r²SCAN+rVV10 gives Bi_V in MgVO3 (Cmcm) (1 of 8 replaced) a net spin moment of the cell of 6 μB and a largest spin moment on one atom of 0.808 μB. DFT (r2SCAN) predicts that Pd substituting for Al in Mn2CoAl (F-43m) (1 in 8) (remark: doubtful: the moment doesn't fit the electron count, so bands are partly filled on this k-mesh) has a net spin moment of the cell of 61.65 μB and a largest spin moment on one atom of 3.551 μB.